Simulation summary

| formula | space group | system | theory | remark | result |
|---|---|---|---|---|---|
| zinc-blende ZnSe | - | P on the Se site (P_Se), net spin 1 μB at charge 0 and 0 μB at charge -1 | r2SCAN meta-GGA | depends on the cell's size; from an extrapolated curve; such barriers missed their lab check, and real ones can be far lower | classical activation energy for hole capture at charge -1, from the CC diagram 0.03 eV |
| amorphous oxide with a metal composition of In:Ga:Zn = 2:3:1 | - | O atom (bonded to 1 In and 2 Ga; to 2 Ga without the defect; 3.26 Å from the defect) at an O vacancy holding one H (charge +1; as H on metal; the missing O was bonded to 1 In, 2 Ga and 1 Zn; nearest metals Ga at 1.8 Å, Zn at 2.2 Å, In at 2.4 Å, Ga at 3.1 Å and Zn at 3.5 Å) | r2SCAN meta-GGA | not checked against measurements; a learned potential made the glass; includes a lasting rearrangement of the glass; without the cell's charged background, about 0.2 eV higher per unit of positive charge; with the core hole its sign may differ | O 1s XPS binding energy shift (initial-state approximation) referenced to the mean of all O sites in the defect-free film 0.04 eV; defect-induced initial-state shift in the O 1s binding energy of the same atom -0.01 eV |
| anatase TiO2:H (I41/amd) with H_O on 3.12% of O sites, 1.8×10²¹ cm⁻³ | - | periodic array of neutral dopants, at the undoped r2SCAN lattice, no spin-orbit coupling | LAK on r²SCAN geometries | the same calculation in HSE06 missed its lab check | optical mass m_opt of the unperturbed host bands filled to the same electron concentration 1.14 m_e; unscreened free-carrier plasma energy from rigid filling of the undoped host's conduction bands to the same electron concentration 1.49 eV |
| a-InZnO (In:Zn = 5:1) | - | In atom (bonded to 5 O; 2.86 Å from the defect) at an O vacancy holding two H (charge +2; as one H on metal and a hydroxyl; the missing O was bonded to 3 In; nearest metals In at 1.9 Å, In at 2.2 Å, In at 2.7 Å, In at 3.1 Å and In at 3.3 Å) | r2SCAN meta-GGA | not checked against measurements; a learned potential made the glass; without the cell's charged background, about 0.2 eV higher per unit of positive charge; with the core hole its sign may differ | In 1s XPS binding energy shift (initial-state approximation) referenced to the mean of all In sites in the defect-free film -0.03 eV; defect-induced initial-state shift in the In 1s binding energy of the same atom 0.17 eV |
| HCHO* → HCO* + H* on Ru(0001) with 1.3 hfac ligands per nm² preadsorbed | - | 1.59 nm² cell, hfac: hexafluoroacetylacetonate | harmonic transition-state theory on r²SCAN+rVV10//rev-vdW-DF2 | the same calculation in rev-vdW-DF2 missed its lab check on clean surfaces' barriers; any barrier to entering the layer is left out | log10(reaction probability per collision from the gas) at 300 °C, site blocking by the layer ignored 0.0 |
| reaction Zr(CH3O)(MeCp)2(CH3)* → Zr(CH3O)(MeCp)2(CH2)* + H* on Si-terminated ZrSi2(021) (axes c < a < b) | - | - | r²SCAN+rVV10//rev-vdW-DF2 | the same calculation in rev-vdW-DF2 missed its lab check | intrinsic activation energy of the surface step, from the adsorbed reactant 0.85 eV; E_a,app (from the gas-phase reactant) -0.78 eV |
| TiSi2 (titanium disilicide) | Cmcm | Ta on the Ti site (Ta_Ti), rich limits set by the pure elements or spontaneous vacancies, ignoring other compounds | optB86b-vdW on r²SCAN geometries | not checked against measurements | solution energy of Ta under Ti-rich conditions, relative to bulk Ta 0.76 eV; solution energy of Ta under Si-rich conditions, relative to bulk Ta -0.94 eV |
| Al-doped wurtzite CdS (P6₃mc) with Al on 1.39% of the Cd sites (2.8×10²⁰ cm⁻³) | - | periodic array of neutral dopants, at the undoped r2SCAN+rVV10 lattice, no spin-orbit coupling | LAK on r²SCAN geometries | not checked against measurements | Fermi level relative to the conduction band minimum 0.621 eV |
| Si(100)-2×1 fully terminated by H–Si–Si–H dimers | - | reaction Si-H* + AlMeCl2 → Si-AlCl2* + CH4 (ligand exchange on a hydrogen-ended surface), 1.18 nm² cell | HSE06-D3(BJ)//r²SCAN+rVV10 with a CCSD(T) cluster correction | not checked against measurements | E_act (adsorbed reactants → TS) 1.61 eV; E(TS) − E(separated reactants) 0.90 eV; reverse barrier from the adsorbed products 1.74 eV; overall energy barrier including desorption (largest rise from any state to a subsequent one) 1.61 eV |
| isolated Al adatom at the A step of stepped Ag(111) (square microfacet) | - | - | GGA-PBEsol | the same calculation in r2SCAN+rVV10 missed its lab check on barriers; the adatom is metastable, as it's lower once it enters or rearranges the surface | upper-terrace surface diffusion activation energy, hop mechanism 0.062 eV; diffusion barrier for hopping along the lower step edge 0.441 eV; step-edge crossing barrier for a downward hop, referenced to the adatom at the upper edge 0.418 eV; saddle-point energy for hopping down the step relative to the terrace-diffusion saddle point 0.359 eV; step-down diffusion barrier via atomic exchange, relative to the upper-edge site 0.016 eV; E_ES (exchange), descent saddle relative to terrace saddle -0.043 eV |
| hydroxylated monoclinic HfO2(001) (bridging OH density 7.6 nm⁻²) | - | band of the antisymmetric Hf-O stretch of O bonded to three Hf (mixed with the Hf-O stretch of O bonded to two Hf; the 3rd highest in wavenumber of 3 such; one mode per cell) at the reacting site after the step O-H* + (O)2HfCl2* → (O)3HfCl* + HCl (earlier: HfCl4 binds at O-H and loses Cl as HCl, then the grafted group loses Cl as HCl to another O-H; one surface proton had also moved), 1.1 nm² cell | rev-vdW-DF2 | such values missed their lab check in r2SCAN+rVV10; the product may have lower forms | harmonic vibrational wavenumber ν̃ 619 cm-1 |
| alpha-quartz silica | P3221 | S–O defect pair (S_O–O_i), charge +1, spin 1/2, about C1 symmetry, nucleus: O with 2 Si at 1.61 to 1.62 Å, 2.98 Å from the atom with the most spin | HSE06 hybrid DFT | - | atomic p spin population ρ_p (PAW sphere) 0.013 electrons |
| amorphous oxide with a metal composition of In:Ga:Zn = 1:1:2 | - | O atom (of a hydroxyl; neighbours Zn at 2.03 Å (which has 4 O), Zn at 2.11 Å (5 O), In at 2.18 Å (6 O); H at 0.983 Å; 0.98 Å from the defect) at interstitial H (charge +1; as a hydroxyl; nearest metals In at 2.5 Å, Zn at 2.5 Å, Zn at 2.5 Å, Ga at 2.9 Å and In at 3.2 Å), 1 eV broadening, energy scale calibrated to ZnO's measured peak | LAK with a full core hole on r²SCAN geometries | not checked against measurements; a learned potential made the glass | height of the only peak in the O K-edge absorption cross-section 1.50 Mb |
| 4H-silicon carbide | - | Be–Mg defect pair (Be_Si–Mg_Si), on the hexagonal site of Si and the hexagonal site of Si, net spin 1 μB at charge -1 and 0 μB at charge -2, in a metastable form at charge -2 | r2SCAN meta-GGA | the spin is unsure; such values missed their lab check | E_rel (q = -1, from the q = -2 geometry) 0.21 eV; S (q = -1, from the q = -2 geometry) 2.9; effective mode energy in charge state -1, one-dimensional -1/-2 configuration coordinate 55 meV; E_rel (q = -2, from the q = -1 geometry) 0.29 eV; S (q = -2, from the q = -1 geometry) 3.8; effective mode energy in charge state -2, one-dimensional -1/-2 configuration coordinate 65 meV |
| F diffusion along the coincidence interface between W (110) and the N-terminated (111) face of TiN | - | matched at 14:13 surface cells, rotated by 0.8°, TiN strained by 0.8% and -2.2% | RPBE | the same calculation in r2SCAN missed its lab check; an idealized interface; metastable, as the host can rebuild around the defect | Arrhenius activation energy for diffusion along [-111], including any point-defect formation term 3.23 eV; Arrhenius activation energy for diffusion along [1-12], including any point-defect formation term 3.23 eV; activation energy in the easiest direction minus the bulk value 2.09 eV; activation energy in the easiest direction minus the bulk value, plus the segregation energy -1.44 eV |
| amorphous In-Ga oxide (In:Ga = 1:5) | - | O atom (bonded to 2 In and 1 Ga; 3.91 Å from the defect) at an O vacancy (charge 0; the missing O was bonded to 3 Ga; nearest metals Ga at 1.5 Å, Ga at 2.0 Å, Ga at 2.1 Å, In at 3.5 Å and Ga at 3.7 Å) | HSE06 on r²SCAN geometries | such values missed their lab check; a learned potential made the glass | C_Q(¹⁷O) 4.29 MHz |
| CuCl (110) surface | - | ligand transfer Cl* + HI → I* + HCl, which hands I to a top Cu atom (originally bonded to 3 Cl), 1.60 nm² cell | rev-vdW-DF2//r²SCAN+rVV10 | not checked against measurements; the whole slab distorted, so it may not be the real surface | adsorption energy before reaction (negative if bound) -0.37 eV; reaction energy ΔE = E(separated products) − E(separated reactants) -0.43 eV; energy of reaction from the isolated reactants to the adsorbed products, without desorption -0.21 eV; E_rxn for the most stable form of the surface found, isolated reactants to isolated products -0.54 eV |
| elementary step Ni(CH2CHCH2)2* → Ni(CH2CHCH2)(CH2CHCH)* + H* on the H-precovered (7.8 per nm²) Si-terminated NiSi2(111) surface | - | 1.15 nm² cell | RPBE//rev-vdW-DF2 | the barrier may be too high, as the path starts above the reactants' lowest state; the layer rearranges into a higher form than its reference, and a lower one may exist | E_a,app (from the gas-phase reactant) 1.89 eV; ΔE_TS relative to the clean surface (gas-phase reference for both) 1.99 eV |
| a single Co adatom on Pt(111) with a quarter monolayer of N | - | - | r²SCAN+rVV10 | the added element's arrangement is assumed | d_TS(ad–N), shortest, lowest-barrier hop 1.77 angstrom; Δz from the clean surface's topmost atom, at the saddle point of the hop with the lowest activation energy 0.82 angstrom; Bader charge in the transition state (TS) of the easiest hop 0.79 e; magnitude of the adatom's Hirshfeld magnetic moment (spin only) at the easiest hop's transition state 2.06 μB |
| OH-terminated m-ZrO2(-111) (4.5 bridging OH nm⁻²) | - | surface Zr atom (bonded to 6 O, and to N of the adsorbate; 1.5 Å below the adsorbate-free surface's top heavy atom; one of 2 alike) beside intact adsorbed ZrCp(NMe2)3, coverage 0.75 per nm² | r²SCAN on r²SCAN+rVV10 geometries | partly dissociated, with a bond stretched by over 18%; a bond of the surface opens | net Bader charge of the zirconium atom in the ground state 2.64 e; Q_Bader of Zr (final state, incl. core-hole charge) 2.66 e; range of initial-state Zr 3d5/2 core-level shifts among like atoms (max − min) 0.20 eV |
| gaseous Co(CO)(NO)(NMe3) | - | name: carbonyl(nitrosyl)(trimethylamine)cobalt | r²SCAN-D4//ωB97X-D3(BJ) | not checked against measurements | VIE 6.76 eV; IP_ad 6.79 eV; EA_adiab 0.43 eV; E(neutral) − E(anion) at the anion's equilibrium geometry 0.98 eV |
| Si3H8* → SiH3SiHSiH3* + H* on the Si-terminated NbSi2(10-12) surface with 7.8 CH3/nm² preadsorbed | - | 1.53 nm² cell | optB88-vdW//rev-vdW-DF2 | the same calculation in rev-vdW-DF2 missed its lab check on clean surfaces' barriers; the surface itself rearranges; it may split as it lands; the barrier may be too high, as the path starts above the reactants' lowest state; the layer rearranges into a higher form than its reference, and a lower one may exist; may include a further rebuilding of the surface | intrinsic activation energy of the surface step, from the adsorbed reactant 1.52 eV |
| ZrC (zirconium carbide) | Fm-3m | In diffusing by the vacancy mechanism, on Zr's site, paired with a vacancy of Zr, rich limits set by the pure elements or spontaneous vacancies, ignoring other compounds | optB86b-vdW on r²SCAN geometries | the same calculation in r2SCAN missed its lab check; a lower path may be missing; diffusion in real samples may be far faster | diffusion activation energy at the equilibrium vacancy concentration under Zr-rich conditions 10.14 eV; diffusion activation energy at the equilibrium vacancy concentration under C-rich conditions 8.95 eV |
| interstitial O atom close to the interface between SiO2 and 4H-SiC(1-100) | - | 0.0 Å into the 4H-SiC from interface 2, bonded to 1 C + 1 Si at charge +1, bonded to 2 Si at charge -2 | r2SCAN meta-GGA | one site in one model; its rebonding leaves an atom further out short of a bond; the defect moves or rebonds away from this site; its depth differs with its charge; the same calculation in HSE06 missed its lab check | effective U for charge state -1 -0.39 eV |
| interstitial B at the Σ5 (210)[001] symmetric tilt grain boundary in fcc Cu | - | one B atom per 0.14 nm² of boundary, pulled along its normal at 0 K with the lateral lattice held, 30-site bicrystal 3.6 Å across at its narrowest with boundaries 12 Å apart, strain counted from the clean bicrystal's length, tension positive | r2SCAN meta-GGA | - | normal stress at 0% strain -4.0 GPa; normal stress at 3% strain 2.7 GPa; normal stress at 6% strain 8.3 GPa; normal stress at 9% strain 12.9 GPa; normal stress at 12% strain 16.1 GPa; normal stress at 15% strain 18.3 GPa |
| zinc-blende gallium arsenide | - | interstitial N atom (N_i), charge -1, Cs symmetry | PBEsol at r²SCAN's lattice | - | N–As bond length at the defect (64-site supercell, single k-point) 1.855 angstrom |
| Ni2Al3 | P-3m1 | La diffusing by the vacancy mechanism, on Al's site, paired with a vacancy of Al | PBEsol on r²SCAN geometries | the same calculation in r2SCAN missed its lab check | Q at fixed vacancy concentration -0.28 eV |
| IrAl | Pm-3m | Zn migration by the vacancy mechanism, on Al's site, paired with a vacancy of Al | PBEsol on r²SCAN geometries | the same calculation in r2SCAN missed its lab check; an upper bound | Q at fixed vacancy concentration 2.49 eV |
| individual Sc atom on a free-standing 1H-MoSe2 monolayer in which O occupies one Se site of the upper Se plane | - | at its deepest site | r²SCAN+rVV10 | - | z coordinate relative to the sheet's mid-plane 2.16 angstrom; Q_B(Sc) 1.63 e; Hirshfeld moment on Sc 0.03 μB; M_tot 1 μB; r_min(Sc–O) 1.84 angstrom; r_min(Sc–Se) 2.65 angstrom |
| bare Ir(111) substrate | - | ordered monolayer of the phosphonic acid C11H26NO3P (R-PO(OH)2 → RPO3H* + ½ H2, R = 11-aminoundecyl), 5.24 molecules per nm², 1 per cell | BEEF-vdW on rev-vdW-DF2 geometries | not checked against measurements; a thicker slab probably binds a little more strongly | grafting energy per molecule from the vapour onto the ungrafted surface (favourable when negative) -1.12 eV |
| ordered Hf0.5Zr0.5O2 | Pc | Ta on the Hf site (Ta_Hf), polar orthorhombic phase, Hf and Zr in alternate (001) planes, charge 0, spin 1/2, about C1 symmetry, nucleus: O with 1 Hf at 2.12 Å, 2 Zr at 2.15 to 2.24 Å and 1 Ta at 2.23 Å, 2.23 Å from the atom with the most spin | HSE06 hybrid DFT | - | isotropic part of the ¹⁷O hyperfine tensor 0.24 MHz; uniaxial hyperfine constant b of the oxygen-17 nucleus (A∥ = a + 2b) -3.26 MHz; eQV_zz/h at the ¹⁷O nucleus 0.70 MHz; EFG asymmetry (V_xx − V_yy)/V_zz 0.69; atomic spin population (Voronoi partitioning) 0.033 electrons; atomic p spin population ρ_p (PAW sphere) 0.007 electrons |
| aqueous cleavage of the Si-B bond of Si(OH)3-BH3⁻ (a cluster model of boron-doped silicon) by F⁻ | - | 3 further explicit waters, etchant at 1 mol/L, dissociative path | ωB97M-V/SMD//B3LYP-D4 | this method missed its lab check; the change with temperature is unreliable; continuum solvation is poor at so high a charge | ΔG‡ at 80 °C (maximum rise in G from the reactants or any prior minimum) 165.8 kJ mol⁻¹; log10(k_Eyring/s⁻¹) per bond at 80 °C with 1 mol/L etchant -11.7 |